First-principles data

formula & space group & system & functional & band gap of the r2SCAN starting point for G0W0 [eV] \\
\hline
Cs9SrW5TcO24 & No. 1 & start: r²SCAN & derived from DFT (r2SCAN) & 3.03 \\
CsRbSc6In6(NO2)2F40 & No. 6 & - & derived from DFT (r2SCAN) & 3.31 \\
SrS3O9 & No. 5 & - & derived from DFT (r2SCAN) & 2.87 \\
Li3MoO5 & No. 166 & - & derived from DFT (r2SCAN) & 2.31 \\